Task: estimate the HSE06 ΔSCF result for a Si atom (bonded to 4 Si at 2.36 to 2.63 Å; 2.1 Å from the defect's centre; 3.4 Å into the Si from the interface) at a Si vacancy (charge -1; spin moment 1 μB; 2.1 Å into the Si from the interface) in a stack of SiO$_{2}$ on Si(001) with 1.5% biaxial tension (remark: atoms' shifts narrowly missed their lab check; one small model of the interface; the mean of any spin-split line; atoms move off their sites; the frozen core made Si's shifts 12% too large in test molecules).
Answer: core-level Si 2p binding-energy shift (relative to the same atom without the defect) -0.92 eV